Calculated properties

Calculations on Ba<sub>2</sub>RhPdSn<sub>4</sub> (space group Amm2) (at 1.5 GPa) with DFT (PBEsol) yield an atomic volume of 25.5 Å^3/atom.

With DFT (PBEsol), we obtain for Hg<sub>2</sub>Mg<sub>4</sub>S<sub>2</sub>Te<sub>3</sub>Se (space group Cm) an atomic volume of 28.9 Å^3/atom.

With r2SCAN+D3(BJ), we obtain for BiAsSe<sub>3</sub> (space group R3m) an atomic volume of 25.8 Å^3/atom.

Calculations on InMn<sub>2</sub>Rh<sub>3</sub> (space group P4/mmm) (+1.6% strain applied along the [001] axis) with LAK yield an atomic volume of 15.9 Å^3/atom.

Calculations on CoSn (space group C2/m) with r2SCAN+rVV10 yield an atomic volume of 15.9 Å^3/atom.

With DFT (PBEsol), we obtain for Mg<sub>3</sub>SnGe<sub>5</sub>P<sub>6</sub> (space group Cm) an atomic volume of 19.0 Å^3/atom.

With DFT (LDA), we obtain for BaCuTeF (space group P4/nmm) an atomic volume of 21.4 Å^3/atom.

Calculations on Zn<sub>4</sub>Be<sub>3</sub>S<sub>6</sub>Se (space group R3m) with PET-OMat-S (machine-learned potential) yield an atomic volume of 18.1 Å^3/atom.